Formula & Space group & System & experiment & Theory & Remark & E$_{form}$ [eV] \\
\hline
O$_{8}$Si$_{2}$TaY & I$\bar{4}$m2, tetragonal & neutral Si vacancy defect (site 1 of 2), relative to the pure elements, supercell of 36 atoms & - & PBE & doubtful & 10.48 \\
diplatinum silicide & I4/mmm, tetragonal & neutral Pt-on-Si antisite defect, 24-atom cell, Si-rich growth conditions & - & PET-OMat-S (machine-learned potential) & - & 4.18 \\
ordered Mg$_{0.25}$Zn$_{0.75}$O & R3m, rhombohedral & neutral Zn vacancy defect (site 3 of 3), relative to the pure elements, supercell of 32 atoms & - & PBE & - & 5.37 \\
rutile TiO2 & P42/mnm & neutral H interstitial, 24-atom cell, Ti-rich & - & r²SCAN+rVV10 & doubtful: it includes the strain energy of another functional's geometry & 0.39 \\
half-Heusler GePtTi & F$\bar{4}$3m, cubic & neutral Ge vacancy defect, relative to the pure elements, supercell of 24 atoms & - & rVV10 & - & 3.34 \\
hexagonal rhenium diboride & P6$_{3}$/mmc, hexagonal & neutral interstitial O atom, 54-atom cell, Re-rich growth conditions & - & SevenNet-0 (machine-learned potential) & - & 3.39 \\
ordered Mg$_{0.5}$Cd$_{0.5}$S & R$\bar{3}$m, rhombohedral & neutral Mg-on-Cd antisite defect, relative to the pure elements, supercell of 28 atoms & - & r2SCAN & - & -1.92 \\
As$_{2}$LaRu$_{2}$ & I4/mmm, tetragonal & neutral La-on-Ru antisite defect, relative to the pure elements, supercell of 25 atoms & - & PBEsol & - & 2.09 \\
ordered Ga$_{0.5}$Al$_{0.5}$P & R3m, rhombohedral & neutral Ga-on-Al antisite defect, relative to the pure elements, supercell of 28 atoms & - & r2SCAN & - & 0.14 \\
ordered In$_{0.5}$Ga$_{0.5}$ & Pm$\bar{3}$m, cubic & neutral Ga vacancy defect, 32-atom cell, Ga-rich growth conditions & - & PBEsol & doubtful & -0.13 \\
L12 MnZn$_{3}$ & - & neutral interstitial O atom, 32-atom cell, Mn-rich growth conditions & - & vdW-DF-C09 & not the ground state; doubtful: it includes the strain energy of another functional's geometry & -1.98 \\
ordered In$_{0.5}$Ga$_{0.5}$P$_{0.5}$As$_{0.5}$ & P3m1, trigonal & neutral As vacancy defect (next to 3 Ga and 1 In), relative to the pure elements, supercell of 32 atoms & - & SCAN & doubtful: it includes the strain energy of another functional's geometry & 3.25 \\
simple cubic germanium & Pm$\bar{3}$m, cubic & neutral vacancy, relative to the pure elements, supercell of 32 atoms & Ge (Fd-3m): vacancy formation energy = 192.9 kJ/mol & PBE & doubtful: it includes the strain energy of another functional's geometry & 0.44 \\
AgInFe4O8 & I-4m2 & neutral O interstitial, 28-atom cell, from the pure elements & - & PBEsol & doubtful & -0.54 \\
Sr3AsCl3 & Pm-3m & neutral Cl interstitial, 28-atom cell, from the pure elements & - & PET-OMat-S (machine-learned potential) & - & -1.74 \\
tetragonal silicon(IV) sulfide & I$\bar{4}$2d, tetragonal & neutral native Si interstitial, 30-atom cell, Si-rich growth conditions & - & PBE+D3(BJ) & doubtful: it includes the strain energy of another functional's geometry & 2.74 \\